Simulation summary

gaseous IrCp, name: (cyclopentadienyl)iridium; ωB97M-V//ωB97X-D3(BJ); ΔE_relax (cation, neutral geometry → cation geometry): -0.23 eV; change in anion energy upon geometry optimization from the neutral structure: -0.12 eV
gaseous InF2Br, name: bromodifluoroindium; ωB97M-V//ωB97X-D3(BJ); ΔE_relax (cation, neutral geometry → cation geometry): -0.66 eV; change in anion energy upon geometry optimization from the neutral structure: -1.15 eV
gaseous MoPhF5, name: pentafluoro(phenyl)molybdenum; ωB97M-V//ωB97X-D3(BJ); ΔE_relax (cation, neutral geometry → rearranged cation geometry): -1.90 eV; change in anion energy upon geometry optimization from the neutral structure: -0.51 eV
gaseous MoCl3(NH2), name: amidotrichloromolybdenum; ωB97M-V//ωB97X-D3(BJ); ΔE_relax (cation, neutral geometry → cation geometry): -0.34 eV; change in anion energy upon geometry optimization from the neutral structure: -0.88 eV
gaseous Zr(OMe), name: methoxozirconium; ωB97M-V//ωB97X-D3(BJ); ΔE_relax (cation, neutral geometry → cation geometry): -0.04 eV; change in anion energy upon geometry optimization from the neutral structure: -0.10 eV
gaseous MoSCl, name: chlorosulfidomolybdenum; ωB97M-V//ωB97X-D3(BJ); ΔE_relax (cation, neutral geometry → cation geometry): -0.32 eV; change in anion energy upon geometry optimization from the neutral structure: -0.24 eV
gaseous Mo(NtBu)2(NH2), name: amidobis(tert-butylimido)molybdenum; ωB97M-V//ωB97X-D3(BJ); ΔE_relax (cation, neutral geometry → cation geometry): -0.48 eV; change in anion energy upon geometry optimization from the neutral structure: -0.16 eV
gaseous SiMe3(dmae), name: (2-dimethylaminoethoxy)trimethylsilane; ωB97M-V//ωB97X-D3(BJ); ΔE_relax (cation, neutral geometry → cation geometry): -0.98 eV
gaseous ZrCl2(OH)2, name: dichlorodihydroxozirconium; ωB97M-V//ωB97X-D3(BJ); ΔE_relax (cation, neutral geometry → cation geometry): -0.86 eV
gaseous Ir(dmae)2, name: bis(2-dimethylaminoethoxo)iridium; ωB97M-V//ωB97X-D3(BJ) (remark: spin-contaminated); ΔE_relax (cation, neutral geometry → cation geometry): -0.47 eV
gaseous TaF5(thf), name: pentafluoro(tetrahydrofuran)tantalum; ωB97M-V//ωB97X-D3(BJ); energy of the optimised cation (weakly bound fragments) relative to the cation at the neutral geometry: -1.01 eV
gaseous Al(NEtMe)2, name: bis(ethylmethylamido)aluminium; ωB97M-V//ωB97X-D3(BJ); ΔE_relax (cation, neutral geometry → cation geometry): -1.50 eV; change in anion energy upon geometry optimization from the neutral structure: -0.40 eV
gaseous In(NH2)3, name: triamidoindium; ωB97M-V//ωB97X-D3(BJ); ΔE_relax (cation, neutral geometry → cation geometry): -0.69 eV
gaseous 4-CF3C6H4NH2, name: 4-(trifluoromethyl)aniline; ωB97M-V//ωB97X-D3(BJ); ΔE_relax (cation, neutral geometry → cation geometry): -0.33 eV
gaseous Nb(OMe)2, name: dimethoxoniobium; ωB97M-V//ωB97X-D3(BJ); ΔE_relax (cation, neutral geometry → cation geometry): -0.09 eV; change in anion energy upon geometry optimization from the neutral structure: -0.02 eV
gaseous RhF4, name: rhodium tetrafluoride; ωB97M-V//ωB97X-D3(BJ) (remark: a ground state's spin is unsure); ΔE_relax (cation, neutral geometry → cation geometry): -0.75 eV
gaseous phenol; ωB97M-V//ωB97X-D3(BJ); ΔE_relax (cation, neutral geometry → cation geometry): -0.22 eV
gaseous NbO(OMe)3, name: trimethoxooxoniobium; ωB97M-V//ωB97X-D3(BJ); ΔE_relax (cation, neutral geometry → cation geometry): -0.78 eV
gaseous GeCl(OH)2, name: chlorodihydroxogermanium; ωB97M-V//ωB97X-D3(BJ); ΔE_relax (cation, neutral geometry → cation geometry): -1.29 eV; change in anion energy upon geometry optimization from the neutral structure: -1.05 eV
gaseous TiCpBr2, name: dibromo(cyclopentadienyl)titanium; ωB97M-V//ωB97X-D3(BJ); ΔE_relax (cation, neutral geometry → cation geometry): -0.13 eV; change in anion energy upon geometry optimization from the neutral structure: -0.32 eV
gaseous PMe3, name: trimethylphosphine; ωB97M-V//ωB97X-D3(BJ); ΔE_relax (cation, neutral geometry → cation geometry): -0.72 eV
gaseous VO(OH)2, name: dihydroxooxovanadium; ωB97M-V//ωB97X-D3(BJ); ΔE_relax (cation, neutral geometry → cation geometry): -0.39 eV; change in anion energy upon geometry optimization from the neutral structure: -0.37 eV
gaseous LaS, name: lanthanum monosulfide; ωB97M-V//ωB97X-D3(BJ); ΔE_relax (cation, neutral geometry → cation geometry): -0.06 eV; change in anion energy upon geometry optimization from the neutral structure: -0.02 eV
gaseous WCl2, name: tungsten dichloride; ωB97M-V//ωB97X-D3(BJ) (remark: a ground state's spin is unsure); ΔE_relax (cation, neutral geometry → cation geometry): -0.27 eV; change in anion energy upon geometry optimization from the neutral structure: -0.22 eV
gaseous AlF3(CO), name: carbonyltrifluoroaluminium; ωB97M-V//ωB97X-D3(BJ) (remark: DFT may falsely share the charge between the ion's pieces); energy of the optimised cation (weakly bound fragments) relative to the cation at the neutral geometry: -1.20 eV
gaseous Ir(PF3)4, name: tetrakis(trifluorophosphine)iridium; ωB97M-V//ωB97X-D3(BJ); ΔE_relax (cation, neutral geometry → cation geometry): -1.25 eV; change in anion energy upon geometry optimization from the neutral structure: -1.08 eV
gaseous ZrF4(AsH3), name: (arsine)tetrafluorozirconium; ωB97M-V//ωB97X-D3(BJ); energy of the optimised cation (weakly bound fragments) relative to the cation at the neutral geometry: -1.83 eV
gaseous SbH, name: antimony monohydride; ωB97M-V//ωB97X-D3(BJ); ΔE_relax (cation, neutral geometry → cation geometry): 0.00 eV; change in anion energy upon geometry optimization from the neutral structure: 0.00 eV
gaseous Sn(NEtMe)2, name: bis(ethylmethylamido)tin; ωB97M-V//ωB97X-D3(BJ); ΔE_relax (cation, neutral geometry → cation geometry): -0.45 eV; change in anion energy upon geometry optimization from the neutral structure: -0.27 eV
gaseous SnH2(NHMe2), name: (dimethylamine)dihydridotin; ωB97M-V//ωB97X-D3(BJ); ΔE_relax (cation, neutral geometry → cation geometry): -0.54 eV
gaseous ScCl2(OMe), name: dichloro(methoxo)scandium; ωB97M-V//ωB97X-D3(BJ); ΔE_relax (cation, neutral geometry → cation geometry): -0.68 eV; change in anion energy upon geometry optimization from the neutral structure: -0.25 eV
gaseous Co(O)H, name: hydridooxocobalt; ωB97M-V//ωB97X-D3(BJ); ΔE_relax (cation, neutral geometry → rearranged cation geometry): -4.75 eV; change in anion energy upon geometry optimization from the neutral structure: -0.03 eV